Calculations on HgF (space group I4/mmm) (at 1.5 GPa) with vdW-DF-cx (remark: without LO-TO splitting) yield a highest-frequency Γ mode without LO–TO splitting of 318 cm⁻¹.